Task: estimate the TASK result for a Si dangling bond (backed by two N and one O) with Al in place of the Si near the interface of SiO2 on Si3N4 (0.7 Å into the amorphous Si3N4 from interface 2) (remark: one site in one model; shallow levels aren't counted; includes a wider rearrangement of the stack).
Answer: stable charge state at the VBM of amorphous Si3N4 0.00 e and most stable charge state when EF lies at the CBM of a-Si3N4 -1 e

Q: What does optB86b-vdW give for 6L WSe2 (AbA/BcB/CaC/AbA/CaC/BcB) (sites lettered from the bottom, anions in capitals) (remark: not checked against measurements; sensitive to the choice of valence shells)?
A: The perpendicular separation of neighbouring atomic planes across the gap between layers 1 and 2 from the bottom is 3.197 Å, the perpendicular separation of neighbouring atomic planes across the gap between layers 2 and 3 from the bottom is 3.197 Å, the perpendicular separation of neighbouring atomic planes across the gap between layers 3 and 4 from the bottom is 3.198 Å, the perpendicular separation of neighbouring atomic planes across the gap between layers 4 and 5 from the bottom is 3.197 Å and the perpendicular separation of neighbouring atomic planes across the gap between layers 5 and 6 from the bottom is 3.197 Å.

Q: What does optB88-vdW//rev-vdW-DF2 give for the reaction 9/4 MoSi2(s) + Mo(PF3)6(g) → 11/4 MoP2(s) + 1/2 MoP(s) + 9/2 SiF4(g) (remark: this method missed its lab check, putting depositions too far uphill)?
A: The Gibbs free energy change at 200 °C for gaseous reactants and products each at 1 bar is -17.27 eV, the Gibbs free energy change at 300 °C for gaseous reactants and products each at 1 bar is -17.74 eV and the Gibbs free energy change at 400 °C for gaseous reactants and products each at 1 bar is -18.21 eV.

Task: estimate the LAK on r2SCAN geometries result for an O atom (bonded to 3 In and 1 Ga; 3.28 Å from the defect) at interstitial H (charge -1; as a hydroxyl; nearest metals In at 2.1 Å, In at 2.4 Å, In at 2.4 Å, In at 2.7 Å and In at 2.8 Å) in amorphous In-Ga oxide (In:Ga = 2:1) (remark: such values missed their lab check; a learned potential made the glass; the structure isn't a minimum in HSE06; it may ionize in a larger cell; metals trap two of the electrons, and in HSE06 such forms are almost never as stable as charge +1).
Answer: ¹⁷O quadrupolar coupling constant C_Q -1.76 MHz

Q: What does r2SCAN ΔSCF on HSE06 geometries give for an O atom (bonded to 2 Si at 1.62 to 1.64 Å with an angle of 114°; 2.5 Å from the defect's centre; 4.4 Å into the amorphous SiO2 from the interface) at an O vacancy (charge 0; 5.7 Å into the amorphous SiO2 from the interface) in a stack of amorphous SiO2 with an orthorhombic Hf0.5Zr0.5O2(100) overlayer (remark: atoms' shifts narrowly missed their lab check; one small model of the interface; the alloy is an ordered stand-in)?
A: The O 1s binding energy shift with respect to the same atom without the defect is -0.36 eV.

Q: What does PBEsol give for the band of the bend of OH bonded to Si (the higher in wavenumber of 2 such; one mode per cell) at the reacting site before the step O-Ru(C5H5)* + H2O → O-Ru(OH)* + CpH (earlier: RuCp2 binds at O-H and loses Cp as CpH) on α-cristobalite SiO2(101) with 4.9 single silanols per nm² (1.6 nm² cell) (remark: not checked against measurements)?
A: The infrared band strength per cell for out-of-plane polarisation is 2.5 km/mol.

Q: What does r2SCAN+rVV10//rev-vdW-DF2 give for the reaction SiH3N(CH3)2* → N(CH3)2* + SiH3* on Si-terminated CoSi2(111) precovered with 3.4 (EtCp) per nm² (1.49 nm² cell) (remark: the same calculation in rev-vdW-DF2 missed its lab check on clean surfaces' barriers; the layer has a lower arrangement that the search missed; it binds differently on the clean surface; the clean surface's cell may differ in width; the clean surface's value is doubtful)?
A: The ΔΔE_TS (covered − clean, each vs. gas phase) is 1.45 eV.

Task: estimate the LAK on r2SCAN geometries result for an In atom (neighbours O at 2.11, 2.12, 2.17, 2.27 and 2.30 Å; H at 1.98 Å; nearest metal In at 3.18 Å; 1.97 Å from the defect) at an O vacancy holding one H (charge +1; as H on metal; the missing O was bonded to 3 In; nearest metals In at 2.0 Å, In at 2.1 Å, In at 2.4 Å, Ga at 3.1 Å and Zn at 3.3 Å) in amorphous In-Ga-Zn oxide (In:Ga:Zn = 2:3:1) (remark: such values missed their lab check, which had only other elements; a learned potential made the glass).
Answer: indium-115 quadrupolar coupling C_Q -205 MHz and asymmetry parameter of the nuclear quadrupole interaction 0.69

Task: estimate the PBEsol + Landauer transport result for the ruthenium impurity at a Σ13 (320)/[001] symmetric tilt grain boundary in face-centered cubic copper (substituting for Cu, 1.45 solute atoms per nm²) (remark: the same calculation in r2SCAN missed its lab check on pure metals' clean boundaries; what a magnetic solute adds depends strongly on the functional; the functionals differ on the solute's moment; may not be converged; its magnetic state is unsure).
Answer: RA_↑ 0.590 fΩ m² and spin-down RA product 0.590 fΩ m²

Q: What does r2SCAN give for Sc_Hf–Sc_Hf in ordered Hf0.5Zr0.5O2 (#7) (polar orthorhombic phase, Hf and Zr in alternate (001) planes, charge 0)?
A: The O Bader charge (one atom, 2.9 Å from the defect center) is -1.32 e, the mean QTAIM charge q(O) of 2 atoms 3.0 Å from the centre of the defect is -1.34 e, the O Bader charge (one atom, 3.1 Å from the defect center) is -1.32 e, the Zr Bader charge (one atom, 3.2 Å from the defect center) is 2.67 e, the O Bader charge (one atom, 3.7 Å from the defect center) is -1.33 e and the O Bader charge (one atom, 3.8 Å from the defect center) is -1.33 e.

Task: estimate the RPBE//rev-vdW-DF2 result for the reaction Al(MeCp)Cl2* → Al(MeCp)Cl* + Cl* on Al-terminated D023-ZrAl3(110).
Answer: barrier height from the adsorbed reactant to the transition state 0.04 eV and transition-state energy referenced to the vapour-phase reactant -0.96 eV

Q: What does HSE06 + a hydrogenic model with r2SCAN's band mass give for the point defect Y_Zn in sphalerite (zinc sulphide) (remark: the host's gap may be too narrow; this method missed its lab check)?
A: The trap level Et − Ev (+1/0) is 3.34 eV and the trap depth Ec − Et (+1/0) is 0.04 eV.

Task: estimate the r2SCAN molecular dynamics result for the recoil ejection of SiF3 from the surface of Si(110), with one H on each top Si atom, then modified (added HF: 3.2 per nm²) (kick along the outward normal to the group SiF3 as a whole, which has 1 Si-Si bond to the surface and whose Si lies 0.97 Å below the highest atom, 1.25 nm² cell at 0 K) (remark: this method missed its lab check on differences between elements' cohesive energies; the threshold for a recoil of one of its atoms alone could be quite different).
Answer: recoil energy at the ejection threshold 5.44 eV and recoil threshold in units of the frozen-atom removal energy 1.68

Q: What does r2SCAN give for InP (P63mc) (wurtzite structure, in tension along [2-1-10], other stresses relaxed)?
A: The transverse strain perpendicular to the loading direction and to [0001] at 1% tensile strain is -0.4 %, the transverse strain perpendicular to the loading direction and to [0001] at 2.5% tensile strain is -0.9 %, the transverse strain perpendicular to the loading direction and to [0001] at 5% tensile strain is -1.9 %, the transverse strain perpendicular to the loading direction and to [0001] at 7.5% tensile strain is -2.9 %, the transverse strain perpendicular to the loading direction and to [0001] at 10% tensile strain is -4.0 % and the transverse strain perpendicular to the loading direction and to [0001] at 12.5% tensile strain is -5.0 %.

Task: estimate the r2SCAN result for SiGe (space group F-43m) doped with 3.7×10²⁰ cm⁻³ S occupying 1.56% of the Si sublattice (ordered alloy, periodic array of neutral dopants, at the undoped r2SCAN lattice, site symmetry -43m, no spin-orbit coupling) (remark: not checked against measurements; another form is close in energy, and other methods may prefer it; its carriers are neither clearly free nor bound).
Answer: CBM-referenced L-valley energy of the dopant-free host 0.421 eV

Q: What does rev-vdW-DF2 give for the reaction SiCl4* → SiCl3* + Cl* on Ni/Si-terminated NiSi(111) precovered with 0.6 iPr-dad per nm² (1.54 nm² cell, iPr-dad: 1,4-diisopropyl-1,4-diazabutadiene) (remark: the saddle is mainly another motion than the bond's breaking)?
A: The Si-Cl separation at the saddle point for the dissociating bond is 2.09 Å, the magnitude of the TS imaginary frequency with the slab atoms held fixed is 98 cm^-1, the Q_ads^TS (Bader, net) is -0.32 e and the ZPE correction to Ea,fwd is -0.03 eV.

Task: estimate the PBEsol result for the band of the antisymmetric Si-C stretch of CH3 bonded to Si (mixed with the Al-O stretch of OH bonded to two Al; rock of CH3 bonded to Si; 2 modes per cell) at the reacting site before the step O-SiMe3* + TiCl4 → O-TiCl3* + SiMe3Cl (earlier: SiMe3(NMe2) binds at O-H and loses NMe2 as HNMe2) on hydroxylated α-Al2O3(0001), with 15.3 bridging OH per nm² (1.4 nm² cell) (remark: such values missed their lab check in r2SCAN+rVV10).
Answer: intensity-weighted mean harmonic frequency 644 cm^-1

Task: estimate the r2SCAN result for an extra Cl atom in amorphous Ta50Si20N30 (in one cell, at the most stable site, with nearby atoms Ta 2.46, Ta 2.50, Ta 2.51, Ta 2.57 Å away) (remark: a learned potential made the glass).
Answer: Bader charge on Cl -0.78 e, approximate partial volume of Cl 6.7 Å³ and largest displacement magnitude among host atoms (on Ta) 1.44 Å

Q: What does HISS + transition-state theory with r2SCAN prefactors give for Cl on O's site in amorphous In-Zn oxide (In:Zn = 1:3) (mean over sites) (remark: a learned potential made the glass; not checked against measurements; a lower hop is often missed; one hop doesn't show how mobile it is)?
A: The log10 ν for the lowest-barrier Cl move to another site, ν in s⁻¹, q = +1, at 100 °C is -14.6, the log10 ν for the lowest-barrier Cl move to another site, ν in s⁻¹, q = +1, at 250 °C is -6.7 and the log10 ν for the lowest-barrier Cl move to another site, ν in s⁻¹, q = +1, at 400 °C is -2.3.

Task: estimate the ωB97M-V//ωB97X-D3(BJ) result for the gas-phase dissociative ionization e⁻ + Pt(OH)(hfac) → Pt(hfac) + OH⁺ + 2 e⁻ (hfac: hexafluoroacetylacetonato) (remark: not checked against measurements).
Answer: thermochemical reaction threshold ΔE(0 K) 16.35 eV

Task: estimate the r2SCAN result for Fe dopant on the Ge lattice site at the Shockley partial with 30° between its line and Burgers vector in cubic germanium (Ge) (#227) (Burgers vector 1/6⟨112⟩, line along ⟨110⟩, glide plane (111), core structure: glide set, with its core atoms paired along the line, one defect per 16.1 Å of line) (remark: this method missed its lab check in Si).
Answer: defect–dislocation binding energy for q = -1, positive for attraction 0.62 eV

Q: What does B3LYP-D4/C-PCM give for the aqueous cleavage of the Ge-O bond of Ge(OGeH3)(OH)2-OGeH3 (a cluster model of GeO2) by HF with H3O⁺ (3 further explicit waters, etchant at 1 mol/L, its parts already together, associative path) (remark: this method missed its lab check)?
A: The increase in Gibbs energy at 25 °C across the pair of points setting the barrier in ωB97M-V is 22.7 kJ/mol.

Q: What does LAK on r2SCAN geometries give for an O atom (bonded to 1 In, 1 Ga and 2 Zn; 3.70 Å from the defect) at an O vacancy (charge +2; the missing O was bonded to 1 Ga and 2 Zn; nearest metals Zn at 2.3 Å, Zn at 2.4 Å, Zn at 2.9 Å, Ga at 3.0 Å and Ga at 3.1 Å) in amorphous indium gallium zinc oxide with an atomic ratio of In:Ga:Zn = 1:3:6 (remark: such values missed their lab check; a learned potential made the glass; includes a lasting rearrangement of the glass; the sign means little, as η is near 1)?
A: The ¹⁷O quadrupolar coupling constant C_Q is 1.88 MHz.

Task: estimate the RPBE ΔSCF on r2SCAN+rVV10 geometries result for an F atom (bonded to C; one of 3 alike) of intact adsorbed CF3 on Ru(0001), with a quarter layer of O in hcp hollows (2×2) (coverage 0.99 per nm²) (remark: its lab check passed, but had no case like this).
Answer: F 1s core-level binding energy (CLBE, Fermi-level reference, aligned to one measured peak) 685.55 eV

Task: estimate the HSE06 on r2SCAN geometries result for an O atom (bonded to 3 Ga; 3.43 Å from the defect) at an O vacancy holding two H (charge +2; as one H on metal and a hydroxyl; the missing O was bonded to 3 Ga; nearest metals Ga at 1.9 Å, Ga at 2.3 Å, Ga at 2.5 Å, Ga at 2.7 Å and Ga at 2.9 Å) in amorphous Ga2O3 (remark: such values missed their lab check; a learned potential made the glass).
Answer: ¹⁷O quadrupolar coupling constant C_Q 5.49 MHz

Q: What does PBE0-D3(BJ)/SMD//B3LYP-D4 give for the aqueous oxidation of the Ge-Si bond of Ge(OH)-Si at a corner of a ten-atom cage cut from silicon and capped with H, as on a (111) face, with Si elsewhere (a cluster model of SiGe) by H2O2 (3 further explicit waters, etchant at 1 mol/L, multistep oxidation) (remark: this method missed its lab check)?
A: The relative Gibbs energy of the pre-reactive complex (25 °C, separated reactants as zero) is 16.4 kJ/mol, the Gibbs energy change at 25 °C on going from the separated reactants to transition state 1 (Si-O formation accompanied by 3 H transfers) is 68.1 kJ/mol, the G(INT1) − G(separated reactants) at 25 °C with the bond intact is 65.6 kJ/mol, the Gibbs free energy change ΔG on going from the separated reactants to the second TS (Ge–Si scission) at 25 °C is 85.7 kJ/mol, the ΔG of IM2 relative to isolated reactants at 25 °C (bond broken, vacated site empty) is 66.0 kJ/mol and the Gibbs energy of the third transition state relative to the separated reactants (Ge-O forms, O-O breaks and 2 H transfers, 25 °C) is 84.0 kJ/mol.

Task: estimate the RPBE//rev-vdW-DF2 result for the reaction Ir(MeCp)(cod)* + H* → Ir(cod)* + MeCpH* on Ir(100) (MeCpH: 1-methylcyclopentadiene, cod: 1,5-cyclooctadiene) (remark: the path may rise further; only an estimate, as no saddle converged).
Answer: E_act vs. separately adsorbed reactants 0.18 eV

Q: What does r2SCAN give for a Ga atom (bonded to 4 O; to 5 O without the defect; 2.37 Å from the defect) at interstitial H (charge +1; as a hydroxyl; nearest metals Ga at 2.3 Å, Ga at 2.4 Å, Ga at 2.6 Å, Zn at 2.6 Å and Zn at 3.0 Å) in a-GaZnO (Ga:Zn = 2:1) (remark: such values missed their lab check; a learned potential made the glass)?
A: The ⁷¹Ga quadrupole coupling C_Q (eQV_zz/h) is 13.7 MHz and the asymmetry parameter of the nuclear quadrupole interaction is 0.56.

Task: estimate the HSE06 on r2SCAN geometries result for a recoiling O atom in HfO2 (monoclinic baddeleyite structure, axes a < b < c, β = 99°, bonded to 3 Hf, 192-atom cell at 0 K, kicked about 3° off [010], 40° from pointing at a bonded neighbour, on a line that passes 1.2 Å from the O atom 2.5 Å ahead, one trajectory after a recoil of 22.6 eV) (remark: not checked against measurements).
Answer: excess potential energy ΔE_pot over the pristine lattice at the trajectory's highest-energy snapshot 15.42 eV

Task: estimate the r2SCAN result for cubic aluminum antimonide (AlSb) (#216) (in shear on (111) along [11-2], other stresses relaxed).
Answer: true shear stress τ at γ = 1.4% 0.37 GPa, true shear stress τ at γ = 3.5% 0.89 GPa, true shear stress τ at γ = 7% 1.67 GPa, true shear stress τ at γ = 10.5% 2.36 GPa, true shear stress τ at γ = 14% 2.93 GPa and true shear stress τ at γ = 17.5% 3.42 GPa

Q: What does r2SCAN give for GaP (F-43m) with O on 3.12% of the P sites (7.7×10²⁰ cm⁻³) (periodic array of neutral dopants, at the undoped r2SCAN lattice, no spin-orbit coupling) (remark: not checked against measurements)?
A: The conduction-band velocity normalised to the undoped value, after correction for supercell folding, at the energy to which one electron per dopant would fill the band is 0.86, the spectral weight of the unfolded conduction band at the level corresponding to one electron per dopant is 84 %, the projection of the conduction band onto O atoms at the Fermi energy for one electron per dopant atom is 2.1 % and the pre-doping CB weight on the replaced atom at EF for 1 e⁻ per dopant is 1.2 %.

Task: estimate the harmonic transition-state theory on r2SCAN+rVV10//rev-vdW-DF2 result for NH3* dissociation to NH2* + H* on F/Rh(111) with 11.9 F atoms/nm² (1.01 nm² cell) (remark: the same calculation in rev-vdW-DF2 missed its lab check on clean surfaces' barriers; any barrier to entering the layer is left out; the slab's lower magnetic state isn't used).
Answer: log10 of the reactive sticking probability at 300 °C, assuming no blocking by the layer -4.1